Computed values

Compound, Symmetry, Case, Method, Remark, Result
La2SeSF2, P21/m, 2 + 2 superlattice, r2SCAN, -, conduction-band effective mass 0.47 m_e
AuBaCu2Pt2, "Cccm, #66", -, r2SCAN, -, ΔH_f -0.38 eV atom⁻¹
PbS3Th, "P21/m, #11", -, MACE-MPA-0+D3(BJ) (machine-learned potential), -, ΔH_f -1.51 eV atom⁻¹
MoAu3, I4/mmm, -, PBEsol, -, total magnetic moment per atom 0.22 μB/atom
LuNi2Sb, "P63/mmc, #194", -, r2SCAN, -, volume per atom 16.7 A^3/atom
AsCsZn, "P63/mmc, #194", -, r2SCANh, -, computed bandgap energy 1.23 eV
Al6TiZr, "I4mm, #107", "(1,1) superlattice", r2SCAN, -, volumetric mass density 3.816 g/cm3; average nearest-neighbor distance 2.778 Å; lattice constant a 3.940 Å; c 16.87 Å; mean Zr–neighbor distance (12 nearest neighbors) 2.886 Å; mean Ti–neighbor distance (12 nearest neighbors) 2.823 Å
BaSrAg4Al2, Amm2, 1 + 1 superlattice, PET-OMat-S (machine-learned potential), -, bulk modulus B 35 GPa
BaCoRhP2, I-4m2, -, r2SCAN, -, lattice constant a 3.831 Å; c 12.77 Å; volumetric mass density 6.401 g/cm3; average nearest-neighbor distance 2.492 Å; mean P–neighbor distance (4 nearest neighbors) 2.280 Å
Br2Cl2MnRb2, "I4/mmm, #139", "(1,1) superlattice", r2SCAN, not the ground state; doubtful, conduction-band effective mass 1.30 m_e
Ba2AuAs, Fm-3m, -, AM05, -, computed bandgap energy 0.52 eV
Fe3Nb2Pt3, "Pmmm, #47", -, PBEsol, -, volume per atom 13.7 A^3/atom
CdN2Si, "I-42d, #122", -, LAK, -, conduction-band effective mass 0.33 m_e
TiIr2, C2/m, -, HSE06, -, computed bandgap energy 0.00 eV
CoGaMn2, "F-43m, #216", -, LAK, "doubtful: the run may have ended in a false, metastable or unconverged electronic or spin state", D(E) averaged from about 0.4 eV below to about 0.4 eV above E_F 0.742 states/eV per atom; spin polarization near E_F -48.28 %; max. atomic spin moment m_s 3.720 Bohr magnetons
CaSSeY, "P4mm, #99", "(4,4) superlattice", PBEsol, -, volume per atom 22.4 A^3/atom